Q: What does r²SCAN give for Nb on the Ti site (NbTi) in intermetallic TbTi2Ga4 (space group I4/mmm) (1-in-8 replacement)?
A: The electronic DOS in a window of about ±0.4 eV centered on the Fermi energy is 0.669 states/eV per atom, the spin polarisation near the Fermi level is -26.75 %, the net μ_spin per cell is 30.73 μ_B and the largest on-site spin moment is 5.946 μ_B.

Q: What does PBEsol give for tungsten telluride (W3Te4) (space group R-3) (remark: without LO-TO splitting)?
A: The ω_max(Γ) is 220 cm^-1.

Task: estimate the PBEsol result for iron silicide (Fe13Si2) (space group C2/m).
Answer: shortest interatomic distance 2.382 Å

Q: What does vdW-DF2 give for a neutral Ge interstitial in SnGe3Si6 (space group I-4m2) (30-atom cell, from the pure elements) (remark: doubtful: it includes the strain energy of another functional's geometry)?
A: The formation enthalpy is 4.88 eV.

Q: What does HISS+SOC give for intermetallic IrPt (100) (space group P4/nmm) (d_slab = 8.2 Å)?
A: The E_vac − EF is 5.13 eV.

Task: estimate the PBEsol result for a (101) film of Nb5Al3 (about 11 Å thick, with Ta for the outermost Nb).
Answer: electronic DOS in a window of about ±0.2 eV centered on the Fermi energy 0.902 states/eV per atom

Task: estimate the PBEsol result for In3SbTe2 (100) (space group Immm) (d_slab = 4.3 Å).
Answer: E_vac − EF 4.38 eV

Task: estimate the HSE06 result for Zn on the Cu site (ZnCu) in orthorhombic Cu2GeSe3 (25% Zn doping).
Answer: electronic DOS in a window of about ±0.4 eV centered on the Fermi energy 0.092 states/eV per atom

Q: What does WC give for a neutral interstitial F atom (F(i)) in Li3TaSSe3 (space group R3m) (32-atom simulation cell) (remark: doubtful: the run may have ended in a false, metastable or unconverged electronic or spin state)?
A: The net μ_spin per cell is 0.000 μ_B and the largest on-site spin moment is 0.000 μ_B.

Task: estimate the vdW-DF2 result for a neutral Ag interstitial in Sr2AgCu3P4 (space group P-4m2) (30-atom cell).
Answer: electronic DOS in a window of about ±0.4 eV centered on the Fermi energy 0.328 states/eV per atom

Q: What does N12 give for Pt3Cu2 (space group R-3m) (remark: doubtful: it includes the strain energy of another functional's geometry)?
A: The formation energy from the elements is -0.14 eV/atom.

Q: What does r2SCAN+rVV10 give for vanadium fluoride (VF3) (space group Pm-3m)?
A: The electronic DOS in a window of about ±0.4 eV centered on the Fermi energy is 0.603 states/eV per atom, the spin polarisation near the Fermi level is 100 % and the largest on-site spin moment is 1.655 μ_B.

Q: What does r²SCAN give for tantalum vanadium carbide (Ta5V2C7) (space group R-3m)?
A: The unit-cell parameter a is 3.113 Å and the unit-cell edge length c is 52.72 Å.

Q: What does r2SCAN+D3(BJ)-ATM give for the (010) surface of K2SrZn2S4 (space group C2/m) (4.0 Å film)?
A: The electron affinity is 1.71 eV.

Q: What does r2SCAN+D3(BJ)-ATM+SOC give for LiSbF6 (10-10) (space group R-3) (d_slab = 4.5 Å)?
A: The surface energy per unit area is 1.65 J m-2.

Task: estimate the HSE06 result for a (001) film of BaCaSn (about 10 Å thick, with Mg for the outermost Ba).
Answer: E_vac − E_VBM 3.34 eV

Q: What does r²SCAN give for the (100) surface of Co2B (space group I4/mcm) (9.8 Å film) (remark: doubtful: it includes the strain energy of another functional's geometry)?
A: The surface energy per unit area is 3.36 J m-2.

Task: estimate the r²SCAN result for the (001) face of tantalum niobium silicide (TaNb2Si6) (space group C222) (d_slab = 19.7 Å).
Answer: surface energy per unit area 2.38 J m-2

Task: estimate the WC result for the (10-10) surface of CoSnF6 (space group R-3) (6.0 Å film).
Answer: magnetic moment 0.38 μB/atom

Task: estimate the r²SCAN result for Se substituting for As (site 1 of 2) in InAl7P6As2 (space group Cm) (1 in 4).
Answer: unit-cell parameter a 25.75 Å, cell parameter along the b axis 3.937 Å, unit-cell edge length c 6.845 Å, ⟨d⟩ from the doped site to its 4 NNs 2.532 Å and relative change in volume per atom -0.286 %

Q: What does r²SCAN give for intermetallic BaSr (110) (space group I41/amd) (d_slab = 10.1 Å)?
A: The surface energy per unit area is 0.36 J m-2.

Q: What does HSE06 give for 8H-ZnS?
A: The calculated largest energy gap near the Fermi level is 3.417 eV and the calculated electronic gap between occupied and empty levels is 3.417 eV.
In experiments on it, the band gap is 3.83 eV (8H).

Q: What does HISS give for intermetallic Pt4Cu3 (100) (space group I4/mmm) (d_slab = 5.4 Å) (remark: doubtful: it includes the strain energy of another functional's geometry)?
A: The surface energy per unit area is 1.80 J m-2.

Task: estimate the PBEsol result for Ra2TeF2 (space group I4/mmm).
Answer: Hill shear modulus 19.49 GPa, E_VRH 50.30 GPa, elastic stiffness c11 76.32 GPa, elastic stiffness c12 18.96 GPa and elastic stiffness c13 27.56 GPa